DFT (r2SCAN) predicts that a Ge dangling bond (backed by three O) with added OH near the interface of GeO2 on Ge(001) (depth in a-GeO2 = 3.6 Å, relative to interface 2) (remark: one site in one model; a nearby site is lower; a lower state of another sort isn't counted; the site was built around H, so may be tight; a lower structure may be missing; not checked against measurements) has an OH-radical binding energy (bound if >0), q = 0 before and after binding of 4.33 eV, an OH removal energy to a free OH radical with E_F at the germanium valence-band maximum of 4.33 eV, a passivation energy relative to a free OH radical (positive for binding), mid-gap Fermi level in Ge of 4.33 eV and an OH-radical binding energy, positive if bound, Fermi level at the conduction-band bottom of Ge of 4.33 eV.
hybrid DFT (HSE06) gives a Ga dangling bond (backed by three N) with added OH near the interface of SiO2 on the polar faces of Al0.25Ga0.75N (0.6 Å into the Al0.25Ga0.75N from interface 1, the metal face, (0001), of Al0.25Ga0.75N against SiO2) (remark: one site in one model; the site was built around H, so may be tight; a lower structure may be missing; not checked against measurements) an OH-radical binding energy (bound if >0), q = +1 before and after binding of 1.32 eV.